When L12 Fe3Ga (+1.5% uniaxial deformation along [001]) is calculated with PET-OMat-S (machine-learned potential), the E(ε) − E(0) is 0.593 meV/atom and the longitudinal stress in uniaxial tension (+) or compression (−) is 1.036 GPa. We ran LDA on PbSnS2 (space group R-3m) (+0.5% equibiaxial strain in (11-20)) and found that its E(ε) − E(0) is 0.449 meV/atom and its average in-plane stress (tensile positive) is 0.602 GPa. We ran MACE-MPA-0 (machine-learned potential) on an ultrathin sheet of HfVSe4 (biaxially strained in plane by +1%) and found that its E(ε) − E(0) is 1.483 meV/atom and its mean normal membrane stress (tension positive) is 0.621 N/m. When Si4Ge3Sn (space group Pm) (+1.5% biaxial strain in the (100) plane, other dimensions held) is calculated with GFN1-xTB (tight binding), the E(ε) − E(0) is 5.745 meV/atom and the average in-plane stress (tensile positive) is 2.486 GPa. When AuSi2N3 (space group Cmc2_1) (-1.2% equibiaxial strain in (100)) is calculated with PET-OMat-S+D3(BJ) (machine-learned potential), the E(ε) − E(0) is 3.571 meV/atom and the average in-plane stress (tensile positive) is -4.356 GPa. We ran LDA on Sc2GaN3 (space group Immm) (+3.6% uniaxial deformation along [100]) and found that its E(ε) − E(0) is 16.31 meV/atom and its longitudinal stress in uniaxial tension (+) or compression (−) is 13.48 GPa. We ran SevenNet-l3i5 (machine-learned potential) on C14 Laves phase TiFe2 (space group P6_3/mmc) (+3.6% uniaxial deformation along [0001]) and found that its E(ε) − E(0) is 6.406 meV/atom and its longitudinal stress in uniaxial tension (+) or compression (−) is 4.604 GPa. When Sr2Y2CP2 (space group P-6m2) (-1.5% uniaxial deformation along [1-100]) is calculated with PET-MAD-S 1.6 (machine-learned potential), the E(ε) − E(0) is 1.093 meV/atom and the longitudinal stress in uniaxial tension (+) or compression (−) is -0.856 GPa. We ran GGA-PBEsol on Ba2ZrTiS6 (space group P-3m1) ((11-20) in-plane biaxial strain of -3.6%, no out-of-plane cell relaxation) and found that its E(ε) − E(0) is 23.52 meV/atom and its average in-plane stress (tensile positive) is -4.645 GPa. When marcasite-type osmium diphosphide (space group Pnnm) (+2% strain along [100], no Poisson relaxation) is calculated with GGA-PBEsol, the E(ε) − E(0) is 7.677 meV/atom and the longitudinal stress in uniaxial tension (+) or compression (−) is 8.348 GPa. When wolframite-type scandium tantalate (-4.5% equibiaxial strain in (001)) is calculated with r²SCAN, the E(ε) − E(0) is 52.70 meV/atom and the average in-plane stress (tensile positive) is -17.00 GPa. We ran GGA-PBEsol on WTeMoO9 (space group P3m1) (+4.5% shear strain between [0001] and [1-100]) and found that its E(ε) − E(0) is 16.02 meV/atom and its shear stress is 7.999 GPa. We ran GGA-PBEsol on alpha-sodium hydroxide (space group Cmcm) ((001) in-plane biaxial strain of +4.5%, no out-of-plane cell relaxation) and found that its E(ε) − E(0) is 7.766 meV/atom and its average in-plane stress (tensile positive) is 2.531 GPa. When Ga3Al5As8 (space group P3m1) (+2.4% biaxial strain in the (11-20) plane) is calculated with PET-MAD-S 1.6 (machine-learned potential), the E(ε) − E(0) is 11.57 meV/atom and the average in-plane stress (tensile positive) is 3.304 GPa. We ran GGA-PBEsol on akimotoite (magnesium metasilicate) (space group R-3) (+1% uniaxial deformation along [0001]) and found that its E(ε) − E(0) is 0.877 meV/atom and its longitudinal stress in uniaxial tension (+) or compression (−) is 3.219 GPa. When molybdenum phosphide (space group P-6m2) ((0001) in-plane biaxial strain of -2.25%, no out-of-plane cell relaxation) is calculated with CHGNet 0.3.0 (machine-learned potential), the E(ε) − E(0) is 17.12 meV/atom and the average in-plane stress (tensile positive) is -8.952 GPa. When ordered Sc0.75In0.25N (space group P4/mmm) (+2% uniaxial deformation along [100]) is calculated with PET-MAD-S 1.6 (machine-learned potential), the E(ε) − E(0) is 4.923 meV/atom and the longitudinal stress in uniaxial tension (+) or compression (−) is 6.676 GPa. When rutile SnO2 (space group P42/mnm) (-1% uniaxial strain along [001]) is calculated with PET-OMat-S (machine-learned potential), the E(ε) − E(0) is 1.132 meV/atom and the longitudinal stress in uniaxial tension (+) or compression (−) is -2.904 GPa. We ran GGA-PBEsol on CSi9 (space group I-4) (+3% [100]/[001] shear strain) and found that its E(ε) − E(0) is 4.392 meV/atom and its shear stress is 2.668 GPa. When ordered Hf0.25Ti0.75N (space group P4/mmm) (+1.5% equibiaxial strain in (100)) is calculated with MACE-MPA-0 (machine-learned potential), the E(ε) − E(0) is 6.589 meV/atom and the average in-plane stress (tensile positive) is 6.771 GPa. We ran MACE-MPA-0 (machine-learned potential) on Li2NbBiO6 (space group R3) (+2.4% biaxial strain in the (0001) plane) and found that its E(ε) − E(0) is 9.528 meV/atom and its average in-plane stress (tensile positive) is 4.937 GPa. We ran GGA-PBEsol on C (space group Fd-3m) (-0.5% biaxial strain in the (111) plane) and found that its E(ε) − E(0) is 1.210 meV/atom and its average in-plane stress (tensile positive) is -6.519 GPa. When GaBNAs (space group P-6m2) (+1% uniaxial deformation along [11-20]) is calculated with PET-OMAD-S+D3(BJ) (machine-learned potential), the E(ε) − E(0) is 1.622 meV/atom and the longitudinal stress in uniaxial tension (+) or compression (−) is 3.256 GPa. We ran SevenNet-l3i5 (machine-learned potential) on Ba2SrTi3O9 (space group Cmmm) (+1.5% equibiaxial strain in (001)) and found that its E(ε) − E(0) is 5.327 meV/atom and its average in-plane stress (tensile positive) is 4.317 GPa.